Computed values

Ga2InPtLa(100) [P4/nmm, tetragonal], 8.8 Å thick film; optB88-vdW (remark: doubtful: it includes the strain energy of another functional's geometry); surface energy σ: 1.0 J/m2